DFT results

r2SCAN meta-GGA predicts that Mo₂InC (No. 160) has a ΔEf of -0.05 eV atom⁻¹. PBEsol+SOC gives Cu₂NiIn (No. 123) a density of states N(E) averaged over approximately EF ± 0.2 eV of 0.485 states/eV per atom.